DFT results

Q: What does LDA give for NbO2SeSr in P4/mmm, no. 123?
A: The elastic stiffness coefficient c33 is 220.2 GPa, the elastic stiffness coefficient c44 is 20.58 GPa and the Poisson's ratio (Hill) is 0.307.

Task: estimate the GGA-PBEsol result for AsSSe2Tl3 in Cm, no. 8.
Answer: me* 0.28 m₀